Calculated properties

We ran r2SCAN0 on parascandolaite (MgKF₃) and found that its calculated bandgap is 11.01 eV.

We ran PBEsol on Al₂Ta₃SiC₅ (P1) and found that its density of states N(E) averaged over approximately EF ± 0.4 eV is 0.336 states/eV per atom.

When NbTaTe₈ (P422) is calculated with PBE, the volume is 30.2 Å³ per atom.

When TaNb3O8 (Cmmm) is calculated with PBE, the density of states N(E) averaged over approximately EF ± 0.4 eV is 0.475 states/eV per atom.

When the rutile MnF₂(001) surface (P4₂/mnm) (5.0 Å film) is calculated with PBEsol+U (remark: not the ground state), the surface energy σ is 0.92 J m-2.

We ran PBE on antiperovskite SnCa₃O (Pm-3m) (remark: doubtful) and found that its longitudinal wave speed cL in a polycrystal is 5.586 km s⁻¹, its vt (polycrystal) is 3.450 km s⁻¹ and its θD from the mean sound velocity is 400.1 K.

We ran PBE on a neutral N vacancy in δ′-Ti2N (I41/amd) (30-atom cell, Ti-rich) (remark: doubtful: it includes the strain energy of another functional's geometry) and found that its E_f is 0.41 eV.

When the (010) surface of W2GeSi3 (Amm2) (4.6 Å film) is calculated with PBEsol, the electron work function is 4.67 eV.

When AgSe (F-43m) is calculated with CHGNet 0.3.0 (machine-learned potential), the volume is 27.2 Å³ per atom.

When a neutral In vacancy (next to 3 As and 1 Sb) in In2GaAs2Sb (P3m1) (24-atom cell) is calculated with PBEsol, the density of states N(E) averaged over approximately EF ± 0.4 eV is 0.345 states/eV per atom.

We ran HSE06@PBE on the (11-20) surface of NaInSe2 (R-3m) (4.0 Å film) and found that its calculated bandgap is 3.05 eV.

When an As_Te center (site 1 of 3) in Mo₂SeTe₃ (P3m1) (1 in 12) is calculated with rev-vdW-DF2, the substitutional energy is 0.65 eV.

When a Cd_Al center in AlGaNAs (P3m1) (under -1% of biaxial strain in the (0001) plane (on the ordered crystal's own axes), 1 in 9) is calculated with PBE (remark: doubtful: it includes the strain energy of another functional's geometry), the substitutional energy is 2.01 eV.

When the rutile GeO₂(001) surface (P4₂/mnm) (4.3 Å film) is calculated with PBE+rVV10L, the CBM depth below vacuum is 6.30 eV.

We ran HSE06@PBE on a freestanding sheet of HfSSe (P2₁/m) (2 layers) and found that its calculated bandgap is 1.48 eV.

When the (111) surface of Cs2SnI6 (Fm-3m) (6.7 Å film) is calculated with PBE, the CBM depth below vacuum is 4.80 eV.

When PdCs₂F₆ (Fm-3m) is calculated with PBE, the calculated bandgap is 2.28 eV.

When the (11-20) surface of CSi3 (R3m) (4.9 Å film) is calculated with PBEsol, the calculated bandgap is 0.00 eV.

We ran PET-OMat-S (machine-learned potential) on the NiPt₅Si₃(010) surface (Amm2) (11.3 Å film) and found that its surface energy σ is 1.38 J m-2.

We ran PBE+D3(BJ) on Sb substituting for S (site 1 of 4) in AlS (P63mc) (1 in 24) and found that its total spin magnetic moment of the cell is 1 μ_B and its largest local spin magnetic moment μ_spin is 0.193 μ_B.

We ran HSE06 on SnGeO₄ (C2) and found that its calculated bandgap is 4.06 eV.

When Al₂Ga₇InAs₁₀ (Pm) is calculated with PET-OMat-S (machine-learned potential), the formation enthalpy is -0.34 eV per atom.

When InAgCl₄ (C2/m) is calculated with HSE06, the calculated bandgap is 3.23 eV.

We ran PBEsol on NiRuSi₂ (P2₁) and found that its min. internuclear distance is 2.352 Å.